Calculated properties

- gold lead tin phosphide Au4PbSnP4 (space group Amm2, orthorhombic): PBE longest Pb–neighbour distance in the first coordination sphere 3.354 Å
- tin lead silicide Sn2PbSi5 (space group Pm, monoclinic), +3.6% biaxial strain parallel to (001): PBE longest Pb–neighbour distance in the first coordination sphere 2.931 Å, lattice strain Δd/d_0 of the (001) planes -1.559 %